Simulation summary

HSE06 ΔSCF on r2SCAN geometries gives a nearest-neighbor N_i–N_i pair in baddeleyite-type HfO2 (charge +2, on the O site with 3 Hf at 2.04 to 2.14 Å, atom: O with 1 N at 1.31 Å and 3 Hf at 2.12 to 2.72 Å, 1.3 Å from the defect) (remark: such values missed their lab check) a core-level O 1s binding-energy shift (relative to the same site in the perfect crystal) of 3.87 eV and a core-level O 1s binding-energy shift (relative to the mean over O's sites in the perfect crystal) of 3.61 eV.
HSE06 ΔSCF on r2SCAN geometries gives an O atom (of a hydroxyl; neighbours Zn at 2.06 Å (which has 4 O), In at 2.11 Å (5 O), Zn at 2.26 Å (5 O); H at 0.978 Å; 0.98 Å from the defect) at interstitial H (charge +1; as a hydroxyl; nearest metals Zn at 2.2 Å, Ga at 2.4 Å, Zn at 2.6 Å, Zn at 2.7 Å and In at 2.7 Å) in amorphous InGaZnO4 (cooled at 270 K/ps) (remark: a learned potential made the glass; without the cell's charged background, about 0.2 eV higher per unit of positive charge) a core-level O 1s binding-energy shift (relative to its element's mean in the defect-free film) of 1.26 eV.
r2SCAN ΔSCF on HSE06 geometries predicts that an O atom (bonded to 3 Al at 1.79 to 1.93 Å and 1 Ga at 2.14 Å; 1.0 Å into the amorphous Al2O3 from the interface) in a stack of amorphous Al2O3 on β-Ga2O3(-201) (remark: atoms' shifts narrowly missed their lab check; one small model of the interface; the glass has partly ordered; includes this model's interface dipole) has a core-level O 1s binding-energy shift (relative to the mean line inside the β-Ga2O3) of 0.25 eV.
HSE06 ΔSCF predicts that an O atom (bonded to 1 H at 0.96 Å and 2 Hf at 2.10 to 2.15 Å; bonded to the added H; 0.5 Å into the monoclinic HfO2 from the interface) at interstitial H (charge +1; 0.4 Å into the amorphous SiO2 from the interface) in a stack of interface model of monoclinic HfO2(001) on a-SiO2 (remark: atoms' shifts narrowly missed their lab check; one small model of the interface) has a core-level O 1s binding-energy shift (relative to the same atom without the defect) of 2.78 eV.
r2SCAN ΔSCF predicts that an O atom (neighbours Zn at 1.95 Å (which has 4 O), Zn at 1.96 Å (4 O), Zn at 1.98 Å (4 O), In at 2.30 Å (5 O)) in amorphous oxide with a metal composition of In:Ga:Zn = 5:1:6 (non-defective cell, melt-quench realization 4) (remark: not checked against measurements; a learned potential made the glass) has a core-level O 1s binding-energy shift (relative to its element's mean in the defect-free film) of 0.31 eV.
HSE06 ΔSCF on r2SCAN geometries predicts that an O atom (neighbours Ga at 1.81 Å (which has 4 O), In at 2.07 Å (5 O), In at 2.14 Å (6 O)) in amorphous In-Ga-Zn oxide (In:Ga:Zn = 3:1:1) (defect-free, quenched sample 2) (remark: not checked against measurements; a learned potential made the glass) has a core-level O 1s binding-energy shift (relative to its element's mean in the defect-free film) of 0.40 eV.
LAK ΔSCF on r2SCAN geometries predicts that an O atom (bonded to 4 Hf at 2.12 to 2.33 Å; 2.5 Å from the defect's centre; 4.3 Å into the monoclinic HfO2(010) from the electrode's outer plane) at an O vacancy (2.0 Å into the monoclinic HfO2(010) from the electrode's outer plane) in a stack of monoclinic HfO2(010) between TiN(001) electrodes with 3.7 more O per nm² (remark: atoms' shifts narrowly missed their lab check; one small model of the interface; a lower structure may be missing) has a core-level O 1s binding-energy shift (relative to the same atom without the defect) of 0.06 eV.
RPBE ΔSCF on r2SCAN+rVV10 geometries predicts that an O atom (bonded to C, and to Co of the surface) of intact adsorbed HCOOH on Co(0001) (clean surface) (adsorbed at a surface density of 1.19 × 10¹⁴ per cm²) (remark: not checked against measurements) has a core-level O 1s binding-energy shift (relative to O bonded to C in gaseous HCOOH, after adding the adsorbate-free surface's work function) of -1.92 eV.
HSE06 ΔSCF gives an O atom (bonded to 2 Si at 1.61 to 1.63 Å with an angle of 142°; 5.7 Å into the amorphous SiO2 from the interface at the Si face (0001) of 4H-SiC) in a stack of model 3 of the polar SiO2/4H-SiC interfaces (remark: atoms' shifts narrowly missed their lab check; one small model of the interface) a core-level O 1s binding-energy shift (relative to the mean line inside the amorphous SiO2) of 0.01 eV.
PBEsol ΔSCF on r2SCAN geometries gives an O atom (bonded to 2 Ti at 1.92 to 2.09 Å and 1 Zr at 2.03 Å; 2.5 Å from the defect's centre; 1.8 Å into the amorphous ZrO2 from the electrode's outer plane) at interstitial O (1.7 Å into the amorphous ZrO2 from the electrode's outer plane) in a stack of TiN(001)/a-ZrO2/TiN(001) stack with 5.2 extra O atoms per nm² (remark: atoms' shifts narrowly missed their lab check; one small model of the interface; includes a wider rearrangement of the stack; atoms move off their sites) a core-level O 1s binding-energy shift (relative to the same atom without the defect) of -0.48 eV, an initial-state part of the O 1s shift (relative to the same atom without the defect) of -0.30 eV and a final-state (screening) part of the O 1s shift (relative to the same atom without the defect) of -0.18 eV.
PBEsol ΔSCF on HSE06 geometries gives an O atom (bonded to 2 Si at 1.57 to 1.81 Å with an angle of 158°; 2.2 Å from the defect's centre; 2.1 Å into the amorphous SiO2 from the interface) at interstitial H (charge -1; 3.8 Å into the amorphous SiO2 from the interface) in a stack of SiO2 on Si(001) (model 2) (remark: atoms' shifts narrowly missed their lab check; one small model of the interface) a core-level O 1s binding-energy shift (relative to the mean line inside the amorphous SiO2 without the defect) of -2.43 eV, an initial-state part of the O 1s shift (relative to the mean line inside the amorphous SiO2 without the defect) of -1.81 eV and a final-state (screening) part of the O 1s shift (relative to the mean line inside the amorphous SiO2 without the defect) of -0.62 eV.
PBEsol ΔSCF on r2SCAN geometries predicts that an O atom (bonded to 3 Ti at 2.10 to 2.40 Å and 2 Zr at 2.17 to 2.32 Å; 2.9 Å from the defect's centre; 1.5 Å outside the electrode's outer plane that the polarization points away from) at F on O's site (1.3 Å outside the electrode's outer plane that the polarization points away from) in a stack of o-Hf0.5Zr0.5O2 layer with TiN(111) contacts on both sides and a surplus of 5.6 O atoms per nm² (remark: atoms' shifts narrowly missed their lab check; one small model of the interface; the oxide has a head-to-head domain wall; the shift's zero is unsure by a few tenths of an eV) has a core-level O 1s binding-energy shift (relative to the mean line 3 to 5.5 Å from the metal in the orthorhombic Hf0.5Zr0.5O2 without the defect) of -0.30 eV, an initial-state part of the O 1s shift (relative to the mean line 3 to 5.5 Å from the metal in the orthorhombic Hf0.5Zr0.5O2 without the defect) of 0.21 eV and a final-state (screening) part of the O 1s shift (relative to the mean line 3 to 5.5 Å from the metal in the orthorhombic Hf0.5Zr0.5O2 without the defect) of -0.51 eV.
HSE06 ΔSCF on r2SCAN geometries predicts that an O atom (neighbours Zn at 1.96 Å (which has 4 O), Zn at 1.98 Å (4 O), In at 2.17 Å (5 O), In at 2.35 Å (6 O); 2.43 Å from the defect) at interstitial H (charge -1; as H on metal; nearest metals Zn at 1.6 Å, In at 1.9 Å, Zn at 2.4 Å, Zn at 2.7 Å and In at 2.8 Å) in amorphous In-Zn oxide (In:Zn = 1:1) (remark: not checked against measurements; a learned potential made the glass; usually not the lowest form at this charge; without the cell's charged background, about 0.2 eV higher per unit of positive charge) has a core-level O 1s binding-energy shift (relative to its element's mean in the defect-free film) of -0.14 eV.
r2SCAN ΔSCF on r2SCAN+rVV10 geometries gives an O atom (in C6H17HfN2O2; bonded to H, O and Hf; donating an H bond to O) of the adsorbed product of the step O-Hf(NEtMe)3* + H2O2 → O-Hf(NEtMe)2(OOH)* + HNEtMe (earlier: Hf(NEtMe)4 binds at O-H and loses NEtMe as HNEtMe) on α-cristobalite SiO2(101) surface with 4.9 single silanol groups per nm² (adsorbed at a surface density of 0.61 × 10¹⁴ per cm²) (remark: not checked against measurements; the product may have lower forms; less sure, as electrons probably drifted into a level that the hole pulls down) a core-level O 1s binding-energy shift (relative to O bonded to H and O in gaseous H2O2) of -1.90 eV and a final-state (screening) part of the O 1s shift (relative to O bonded to H and O in gaseous H2O2) of -2.40 eV.
HSE06 ΔSCF on r2SCAN geometries gives an O atom (neighbours Zn at 1.89 Å (which has 5 O), Ga at 2.01 Å (5 O), In at 2.13 Å (5 O), Ga at 2.13 Å (5 O); 3.83 Å from the defect) at an O vacancy holding two H (charge 0; as two H on metals; the missing O was bonded to 2 In and 1 Ga; nearest metals In at 1.8 Å, Ga at 2.1 Å, In at 2.4 Å, Ga at 3.1 Å and Zn at 3.4 Å) in amorphous In-Ga-Zn oxide (In:Ga:Zn = 3:1:2) (remark: not checked against measurements; a learned potential made the glass; includes a lasting rearrangement of the glass) a core-level O 1s binding-energy shift (relative to its element's mean in the defect-free film) of 0.18 eV.
PBEsol ΔSCF on r2SCAN geometries gives an O atom (bonded to 4 Al at 1.87 to 2.05 Å; 3.7 Å into the amorphous Al2O3 from the electrode's outer plane) in a stack of amorphous Al2O3 sandwiched between two W(110) electrodes (remark: atoms' shifts narrowly missed their lab check; one small model of the interface; the stack has a lower, rebuilt form; the shift's zero is unsure by a few tenths of an eV) a core-level O 1s binding-energy shift (relative to the mean line 3 to 5.5 Å from the metal in the amorphous Al2O3) of 0.19 eV, an initial-state part of the O 1s shift (relative to the mean line 3 to 5.5 Å from the metal in the amorphous Al2O3) of 0.34 eV and a final-state (screening) part of the O 1s shift (relative to the mean line 3 to 5.5 Å from the metal in the amorphous Al2O3) of -0.15 eV.
r2SCAN ΔSCF predicts that an O atom (neighbours Ga at 1.86 Å (which has 4 O), Zn at 1.93 Å (4 O), In at 2.28 Å (5 O), In at 2.63 Å (4 O); 2.73 Å from the defect) at an O vacancy (charge 0; the missing O was bonded to 2 In and 2 Zn; nearest metals In at 1.8 Å, In at 2.2 Å, Zn at 2.4 Å, Zn at 3.0 Å and Zn at 3.4 Å) in amorphous oxide with a metal composition of In:Ga:Zn = 1:1:4 (remark: not checked against measurements; a learned potential made the glass; it may ionize in a larger cell) has a core-level O 1s binding-energy shift (relative to its element's mean in the defect-free film) of 0.31 eV.
r2SCAN ΔSCF on HSE06 geometries predicts that an O atom (bonded to 2 Si at 1.67 to 1.71 Å and 1 Zn at 2.21 Å; 0.5 Å into the amorphous SiO2 from the interface) in a stack of a-SiO2/a-InGaZnO4 stack (model 2) (remark: atoms' shifts narrowly missed their lab check; one small model of the interface; includes this model's interface dipole) has a core-level O 1s binding-energy shift (relative to the mean line inside the amorphous InGaZnO4) of 2.23 eV.
HSE06 ΔSCF predicts that an O atom (bonded to 1 Si at 1.69 Å and 2 Al at 1.76 to 1.91 Å; 2.5 Å from the defect's centre; 1.0 Å into the amorphous Al2O3 from the interface) at an O vacancy with added H (charge +1; 0.3 Å into the amorphous Al2O3 from the interface) in a stack of amorphous Al2O3 on amorphous SiO2 (remark: atoms' shifts narrowly missed their lab check; one small model of the interface; includes a wider rearrangement of the stack) has a core-level O 1s binding-energy shift (relative to the mean line inside the amorphous Al2O3 without the defect) of 1.62 eV.
PBEsol ΔSCF on r2SCAN+rVV10 geometries gives an O atom (bonded to N and Si of the surface) of reacted atomic O (turned into H2NO (with NH2 from the slab, on Si)) on β-Si3N4 (0001) with surface densities of 6.0 nm⁻² for NH2 and 6.0 nm⁻² for NH (adsorbed at a surface density of 0.67 × 10¹⁴ per cm²) (remark: not checked against measurements; other products may be lower) a core-level O 1s binding-energy shift (relative to O bonded to 2 H in gaseous H2O) of -3.45 eV.
r2SCAN ΔSCF gives an O atom (of a hydroxyl; neighbours Ga at 1.99 Å (which has 4 O), In at 2.24 Å (6 O), In at 2.25 Å (6 O); H at 0.988 Å; 0.99 Å from the defect) at interstitial H (charge +1; as a hydroxyl; nearest metals In at 2.6 Å, Ga at 2.6 Å, In at 2.7 Å, Ga at 2.7 Å and Ga at 3.0 Å) in amorphous oxide with a metal composition of In:Ga:Zn = 2:2:1 (remark: a learned potential made the glass; without the cell's charged background, about 0.2 eV higher per unit of positive charge) a core-level O 1s binding-energy shift (relative to its element's mean in the defect-free film) of 2.24 eV.
PBEsol ΔSCF on HSE06 geometries gives an O atom (bonded to 2 Zr at 2.05 to 2.18 Å and 1 Hf at 2.06 Å; 2.5 Å from the defect's centre; 2.9 Å into the orthorhombic Hf0.5Zr0.5O2 from the interface) at an O vacancy (charge -2; 1.8 Å into the orthorhombic Hf0.5Zr0.5O2 from the interface) in a stack of orthorhombic-phase (100) Hf0.5Zr0.5O2 on top of a-SiO2 (remark: atoms' shifts narrowly missed their lab check; one small model of the interface; the alloy is an ordered stand-in) a core-level O 1s binding-energy shift (relative to the same atom without the defect) of 0.00 eV, an initial-state part of the O 1s shift (relative to the same atom without the defect) of 0.02 eV and a final-state (screening) part of the O 1s shift (relative to the same atom without the defect) of -0.02 eV.
r2SCAN ΔSCF gives an O atom (neighbours Zn at 1.94 Å (which has 4 O), Zn at 2.00 Å (5 O), Zn at 2.01 Å (5 O), In at 2.13 Å (5 O); 3.88 Å from the defect) at interstitial H (charge -1; as H on metal; nearest metals In at 1.7 Å, In at 2.1 Å, Zn at 2.9 Å, Ga at 3.0 Å and In at 3.1 Å) in amorphous oxide with a metal composition of In:Ga:Zn = 4:2:3 (remark: not checked against measurements; a learned potential made the glass; usually not the lowest form at this charge; without the cell's charged background, about 0.2 eV higher per unit of positive charge) a core-level O 1s binding-energy shift (relative to its element's mean in the defect-free film) of -0.70 eV.
PBEsol ΔSCF on r2SCAN geometries predicts that a C_i center in β-Ga2O3 (C2/m, no. 12) (charge 0, on the O site with 3 Ga at 1.84 to 1.94 Å, atom: O with 1 C at 1.26 Å and 1 Ga at 1.92 Å, 1.3 Å from the defect) (remark: such values missed their lab check) has a core-level O 1s binding-energy shift (relative to the same site in the perfect crystal) of 1.55 eV and a core-level O 1s binding-energy shift (relative to the mean over O's sites in the perfect crystal) of 1.33 eV.
HSE06 ΔSCF on r2SCAN geometries gives an O atom (neighbours Ga at 1.85 Å (which has 4 O), Zn at 1.99 Å (4 O), In at 2.07 Å (4 O); 2.1 Å from the defect) at an O vacancy (charge +2; the missing O was bonded to 2 In and 1 Zn; nearest metals In at 2.5 Å, In at 2.5 Å, Zn at 2.6 Å, Ga at 2.7 Å and Ga at 3.4 Å) in amorphous oxide with a metal composition of In:Ga:Zn = 2:1:1 (remark: not checked against measurements; a learned potential made the glass; without the cell's charged background, about 0.2 eV higher per unit of positive charge) a core-level O 1s binding-energy shift (relative to its element's mean in the defect-free film) of 0.70 eV.
PBEsol ΔSCF on r2SCAN geometries predicts that an O atom (bonded to 1 Al at 1.89 Å, 2 Hf at 2.07 to 2.16 Å and 1 Ti at 2.22 Å; bonded to the added Al; 2.1 Å into the amorphous HfO2 from the electrode's outer plane) at Al on N's site (2.3 Å into the amorphous HfO2 from the electrode's outer plane) in a stack of pair of (001) TiN electrodes separated by amorphous HfO2 and amorphous SiO2 (stack enriched in O by 1.7 atoms/nm²) (remark: atoms' shifts narrowly missed their lab check; one small model of the interface; includes a wider rearrangement of the stack; atoms move off their sites; the shift's zero is unsure by a few tenths of an eV) has a core-level O 1s binding-energy shift (relative to the mean line 3 to 5.5 Å from the metal in the amorphous HfO2 without the defect) of 0.52 eV, an initial-state part of the O 1s shift (relative to the mean line 3 to 5.5 Å from the metal in the amorphous HfO2 without the defect) of 0.65 eV and a final-state (screening) part of the O 1s shift (relative to the mean line 3 to 5.5 Å from the metal in the amorphous HfO2 without the defect) of -0.13 eV.
PBEsol ΔSCF on HSE06 geometries predicts that the mean line of the regular O atoms inside the amorphous HfO2 in a stack of a-HfO2-coated a-In2O3 (remark: one small model of the interface; includes this model's interface dipole) has a core-level O 1s binding-energy shift (relative to the mean line inside the amorphous In2O3) of 0.23 eV.
HSE06 ΔSCF on r2SCAN geometries gives an O atom (of a hydroxyl; neighbours Zn at 2.02 Å (which has 4 O), In at 2.23 Å (6 O), In at 2.50 Å (6 O); H at 0.993 Å; 0.99 Å from the defect) at interstitial H (charge +1; as a hydroxyl; nearest metals Zn at 2.1 Å, Zn at 2.4 Å, In at 2.6 Å, In at 2.7 Å and Zn at 2.7 Å) in amorphous indium zinc oxide with an atomic In:Zn ratio of 1:3 (remark: a learned potential made the glass; includes a lasting rearrangement of the glass; without the cell's charged background, about 0.2 eV higher per unit of positive charge) a core-level O 1s binding-energy shift (relative to its element's mean in the defect-free film) of 1.02 eV.
HSE06 ΔSCF on HSE06+D3(BJ) geometries gives an O atom (bonded to 2 Al at 1.69 to 1.74 Å with an angle of 143°; 2.0 Å into the amorphous Al2O3 from the interface) in a stack of amorphous Al2O3 on SnO(001) (remark: atoms' shifts narrowly missed their lab check; one small model of the interface; includes this model's interface dipole) a core-level O 1s binding-energy shift (relative to the mean line inside the SnO) of 0.00 eV.
r2SCAN ΔSCF on r2SCAN+rVV10 geometries gives an O atom (in C4H9O; bonded to C, and to Si of the surface) of reacted butanal (turned into C4H9O (with H from the slab, on Si)) on H-terminated Si(100)-(2×1) (one H per dimer atom) (adsorbed at a surface density of 0.85 × 10¹⁴ per cm²) (remark: not checked against measurements; other products may be lower) a core-level O 1s binding-energy shift (relative to O bonded to C in gaseous butanal) of -2.02 eV, an initial-state part of the O 1s shift (relative to O bonded to C in gaseous butanal) of 0.32 eV and a final-state (screening) part of the O 1s shift (relative to O bonded to C in gaseous butanal) of -2.34 eV.
r2SCAN ΔSCF on r2SCAN+rVV10 geometries predicts that an O atom (bonded to H and C, and to Ru of the surface) of intact adsorbed MeOH on bare RuAl(110) (coverage 1.00 per nm²) (remark: not checked against measurements) has a core-level O 1s binding-energy shift (relative to O bonded to H and C in gaseous MeOH, after adding the adsorbate-free surface's work function) of -0.98 eV, an initial-state part of the O 1s shift (relative to O bonded to H and C in gaseous MeOH, after adding the adsorbate-free surface's work function) of 2.25 eV and a final-state (screening) part of the O 1s shift (relative to O bonded to H and C in gaseous MeOH, after adding the adsorbate-free surface's work function) of -3.23 eV.
LAK ΔSCF on r2SCAN geometries gives an O atom (of a hydroxyl; neighbours Ga at 1.89 Å (which has 3 O), In at 2.16 Å (7 O); H at 0.980 Å; 0.98 Å from the defect) at an O vacancy holding two H (charge +2; as one H on metal and a hydroxyl; the missing O was bonded to 1 In and 2 Ga; nearest metals Ga at 1.6 Å, In at 2.1 Å, Ga at 2.7 Å, Ga at 3.0 Å and In at 3.2 Å) in amorphous indium gallium oxide with an atomic In:Ga ratio of 1:1 (remark: a learned potential made the glass; without the cell's charged background, about 0.2 eV higher per unit of positive charge) a core-level O 1s binding-energy shift (relative to its element's mean in the defect-free film) of 1.75 eV.